First-principles data

Calculations on an O atom (neighbours Ga at 1.83 Å (which has 3 O), Ga at 1.87 Å (4 O), Zn at 1.94 Å (4 O); 2.93 Å from the defect) at an O vacancy (charge +1; the missing O was bonded to 2 In and 1 Ga; nearest metals Ga at 1.8 Å, In at 2.3 Å, In at 2.4 Å, Ga at 3.2 Å and In at 3.4 Å) in amorphous InGaZnO4 of low density (5.24 g/cm³) with r2SCAN (remark: not checked against measurements; a learned potential made the glass; this form is never the stable one in HSE06) yield a ¹⁷O isotropic hyperfine coupling constant of -60.8 MHz, a smallest-magnitude ¹⁷O A-tensor principal component of -47.8 MHz, a principal ¹⁷O hyperfine coupling constant of intermediate magnitude of -48.0 MHz and a largest-magnitude principal value of the ¹⁷O hyperfine tensor of -86.5 MHz.